| compound | theory | remark | log10 of the rate constant in cm³ molecule⁻¹ s⁻¹ (100 °C, high-pressure limit) | log10 of the rate constant in cm³ molecule⁻¹ s⁻¹ (200 °C, high-pressure limit) | log10 of the rate constant in cm³ molecule⁻¹ s⁻¹ (300 °C, high-pressure limit) | log10 of the rate constant in cm³ molecule⁻¹ s⁻¹ (400 °C, high-pressure limit) |
|---|---|---|---|---|---|---|
| gas-phase oxidative addition of CH3OH to RhCl(CO)2 to form RhH(CH3O)Cl(CO)2 | transition-state theory with Eckart tunneling on ωB97M-V//ωB97X-D3(BJ) | this method missed its lab check on rates; may be far slower at low pressure | -25.6 | -23.3 | -21.7 | -20.6 |
| gas-phase silylation Ru(C2H5)Cp(CO)2 + Si2H6 → Ru(SiH3)Cp(CO)2 + SiH3CH2CH3 | transition-state theory with Eckart tunneling on ωB97M-V//ωB97X-D3(BJ) | not checked against measurements; part of the path wasn't followed, so the barrier may be higher | -39.5 | -34.4 | -31.1 | -28.7 |